DFT results

PBEsol at r2SCAN's lattice predicts that a Zr-for-Si substitution neighboring a N-for-O substitution in α-quartz SiO₂ (P3₂21) (charge +2, C1 symmetry, local vibrational mode: the only one, mainly a stretch of O-N) (remark: its lab check passed, but had no case like this; may lie within the host's longitudinal optical band) has an ω_harm of 1296 cm-1.
rev-vdW-DF2 predicts that the band of the bend of GeH bonded to three Si (2 modes per cell) at the reacting site before the step Cl* + H* → HCl(g) (at the two atoms of one dimer (Si-Cl and Ge-H)) on (2×1)-reconstructed Si(001) with all other surface sites left bare (cell area 2.4 nm²) has a mean harmonic wavenumber weighted by IR intensity of 537 cm-1.